PBE run on cubic Ta-Co compound TaCo2 (Fd-3m), fixed TaRu2 cell finished: mean distance to the closest neighbouring atom = 2.692 angstrom, mean Co-site bond distance (CN = 6) = 2.546 angstrom
PBE run on trigonal NbSiC2 (P3m1), under biaxial strain of +2.4% in the (11-20) plane, other dimensions fixed finished: mean distance to the closest neighbouring atom = 2.003 angstrom, shortest Nb–neighbor distance in the first coordination shell = 2.052 angstrom, maximum first-shell Nb–neighbour separation r_max = 2.243 angstrom
PBE run on Al8C3Si3 (Cm), +2% biaxial strain in the (001) plane, other dimensions held finished: mean distance to the closest neighbouring atom = 2.175 angstrom, shortest C–neighbor distance in the first coordination shell = 1.970 angstrom, maximum first-shell C–neighbour separation r_max = 2.194 angstrom
r2SCAN run on hexagonal tungsten sulfide (WS) (P-6m2), fixed NbS cell finished: mean distance to the closest neighbouring atom = 2.524 angstrom, mean W-site bond distance (CN = 6) = 2.524 angstrom
r2SCAN run on orthorhombic potassium scandium titanium oxide (KScTi2O6) (Amm2), fixed KScZr2O6 cell finished: mean distance to the closest neighbouring atom = 1.965 angstrom, mean Ti-site bond distance (CN = 6) = 2.109 angstrom
PBE run on monoclinic scandium gallium aluminum nitride (ScGaAl2N4) (Pm), [001], [010] shear strain component = +1.8% finished: mean distance to the closest neighbouring atom = 1.929 angstrom, shortest Ga–neighbor distance in the first coordination shell = 1.929 angstrom, maximum first-shell Ga–neighbour separation r_max = 1.998 angstrom
PBE run on chalcopyrite CuGaSe2 (I-42d), +3% biaxial strain in the (001) plane, other dimensions held finished: mean distance to the closest neighbouring atom = 2.493 angstrom, shortest Ga–neighbor distance in the first coordination shell = 2.514 angstrom, maximum first-shell Ga–neighbour separation r_max = 2.514 angstrom
PBEsol run on cubic Cs2GeCl6 (Fm-3m), under biaxial strain of -2.25% in the (001) plane, other dimensions fixed finished: mean distance to the closest neighbouring atom = 2.581 angstrom, shortest Cs–neighbor distance in the first coordination shell = 3.535 angstrom, maximum first-shell Cs–neighbour separation r_max = 3.573 angstrom
PBEsol run on manganese iodide (MnI2), two-dimensional structure, uniaxially strained by +2% along a shortest lattice vector, transverse dimensions unchanged finished: mean distance to the closest neighbouring atom = 2.860 angstrom, thickness between the outermost atoms = 3.229 angstrom, shortest I–neighbor distance in the first coordination shell = 2.860 angstrom, maximum first-shell I–neighbour separation r_max = 2.864 angstrom
PBEsol run on SnBi2Te4, sheet, on the lattice of GeBi2Te4 finished: mean distance to the closest neighbouring atom = 3.058 angstrom, thickness between the outermost atoms = 11.37 angstrom, mean Sn-site bond distance (CN = 6) = 3.106 angstrom
PBE run on cubic lead niobium oxide (Pb2Nb2O7) (Fd-3m), under biaxial strain of -2.4% in the (001) plane, other dimensions fixed finished: mean distance to the closest neighbouring atom = 2.075 angstrom, shortest Nb–neighbor distance in the first coordination shell = 1.982 angstrom, maximum first-shell Nb–neighbour separation r_max = 1.998 angstrom
PBEsol run on AuScSe2 (P3m1), +2.4% biaxial strain in the (11-20) plane, other dimensions held finished: mean distance to the closest neighbouring atom = 2.587 angstrom, shortest Se–neighbor distance in the first coordination shell = 2.538 angstrom, maximum first-shell Se–neighbour separation r_max = 2.676 angstrom
PBE run on ZrNbCN (P4mm), +3% biaxial strain in the (001) plane, other dimensions held finished: mean distance to the closest neighbouring atom = 2.250 angstrom, shortest N–neighbor distance in the first coordination shell = 2.235 angstrom, maximum first-shell N–neighbour separation r_max = 2.346 angstrom
r2SCAN+rVV10 run on trigonal Ga3B3N5P (P3m1), fixed Al3B3N5P cell finished: mean distance to the closest neighbouring atom = 1.698 angstrom, average distance from the Ga site to its first coordination shell = 1.857 angstrom
PBEsol run on L12 Cu3Au finished: mean distance to the closest neighbouring atom = 2.628 angstrom, a = 3.716 angstrom, mean Cu-site bond distance (CN = 12) = 2.628 angstrom [experiment: a = 3.747 Å (L1_2)]
PBE+D3(BJ) run on trigonal titanium molybdenum niobium sulfide (TiMo2NbS8) (P3m1), under biaxial strain of +2% in the (0001) plane, other dimensions fixed finished: mean distance to the closest neighbouring atom = 2.437 angstrom, shortest S–neighbor distance in the first coordination shell = 2.419 angstrom, maximum first-shell S–neighbour separation r_max = 2.466 angstrom
PBEsol run on 21R-SiC (R3m), under biaxial strain of +1.6% in the (10-10) plane, other dimensions fixed finished: mean distance to the closest neighbouring atom = 1.898 angstrom, shortest C–neighbor distance in the first coordination shell = 1.897 angstrom, maximum first-shell C–neighbour separation r_max = 1.922 angstrom
PBE run on LuNi5 (P6/mmm), +2% uniaxial strain along [1-100], other dimensions held finished: mean distance to the closest neighbouring atom = 2.490 angstrom, shortest Lu–neighbor distance in the first coordination shell = 2.811 angstrom, maximum first-shell Lu–neighbour separation r_max = 3.154 angstrom
PBEsol run on trigonal niobium molybdenum nitride (NbMoN2) (P-3m1), under biaxial strain of +3% in the (11-20) plane, other dimensions fixed finished: mean distance to the closest neighbouring atom = 2.221 angstrom, shortest Mo–neighbor distance in the first coordination shell = 2.211 angstrom, maximum first-shell Mo–neighbour separation r_max = 2.220 angstrom
PBEsol run on monoclinic Ge2STe (Pm), [001], [010] shear strain component = +4.5% finished: mean distance to the closest neighbouring atom = 2.546 angstrom, shortest S–neighbor distance in the first coordination shell = 2.427 angstrom, maximum first-shell S–neighbour separation r_max = 2.575 angstrom
PBEsol run on C15 Ir2La, fixed SrIr2 cell finished: mean distance to the closest neighbouring atom = 2.860 angstrom, mean La-site bond distance (CN = 16) = 3.206 angstrom
PBEsol run on Cs2BaSnI6 (P4/m), +1% biaxial strain in the (001) plane, other dimensions held finished: mean distance to the closest neighbouring atom = 3.331 angstrom, shortest I–neighbor distance in the first coordination shell = 3.129 angstrom, maximum first-shell I–neighbour separation r_max = 3.390 angstrom
PBE run on Fe3Ni4 (C2/m), -3% biaxial strain in the (100) plane, other dimensions held finished: mean distance to the closest neighbouring atom = 2.424 angstrom, shortest Fe–neighbor distance in the first coordination shell = 2.423 angstrom, maximum first-shell Fe–neighbour separation r_max = 2.592 angstrom
PBEsol run on GeTeO4 (Cmmm), on the lattice of ZrTeO4 finished: mean distance to the closest neighbouring atom = 2.059 angstrom, mean Ge-site bond distance (CN = 6) = 2.038 angstrom
PBE run on Ti7CN6 (R-3m), +2.4% uniaxial strain along [0001], other dimensions held finished: mean distance to the closest neighbouring atom = 2.142 angstrom, shortest N–neighbor distance in the first coordination shell = 2.139 angstrom, maximum first-shell N–neighbour separation r_max = 2.178 angstrom
PBEsol run on tetragonal lanthanum scandium aluminum oxide (LaScAl2O6) (I-42m), fixed LaYAl2O6 cell finished: mean distance to the closest neighbouring atom = 1.993 angstrom, mean Sc-site bond distance (CN = 8) = 2.407 angstrom
PBE run on cubic Ba3NSb (Pm-3m), fixed Sr3NSb cell finished: mean distance to the closest neighbouring atom = 2.823 angstrom, mean Ba-site bond distance (CN = 2) = 2.607 angstrom
PBEsol run on rutile TiO2, under biaxial strain of +1.5% in the (001) plane, other dimensions fixed finished: mean distance to the closest neighbouring atom = 1.954 angstrom, shortest O–neighbor distance in the first coordination shell = 1.954 angstrom, maximum first-shell O–neighbour separation r_max = 2.017 angstrom
PBEsol run on rhombohedral Ru-Cu compound Ru2Cu3 (R-3m), under biaxial strain of -1.5% in the (0001) plane, other dimensions fixed finished: mean distance to the closest neighbouring atom = 2.523 angstrom, shortest Ru–neighbor distance in the first coordination shell = 2.566 angstrom, maximum first-shell Ru–neighbour separation r_max = 2.637 angstrom
r2SCAN run on HfGe2TiO8 (C2/m), +2% biaxial strain in the (010) plane, other dimensions held finished: mean distance to the closest neighbouring atom = 1.945 angstrom, shortest Ti–neighbor distance in the first coordination shell = 1.942 angstrom, maximum first-shell Ti–neighbour separation r_max = 2.079 angstrom
PBEsol run on AlBAs2, two-dimensional structure finished: mean distance to the closest neighbouring atom = 2.055 angstrom, thickness between the outermost atoms = 0.000 angstrom, a = 3.644 angstrom, lattice parameter b = 6.582 angstrom, average distance from the As site to its first coordination shell = 2.007 angstrom
PBEsol run on trigonal magnesium cadmium zinc sulfide (MgCd2ZnS4) (P3m1), +1.6% strain along the [11-20] axis, no transverse cell relaxation finished: mean distance to the closest neighbouring atom = 2.438 angstrom, shortest Cd–neighbor distance in the first coordination shell = 2.505 angstrom, maximum first-shell Cd–neighbour separation r_max = 2.537 angstrom